DFT results

1. MgSeO4 (I-4): r²SCAN hole effective mass m<sub>h</sub>* in the (001) plane 50 m_0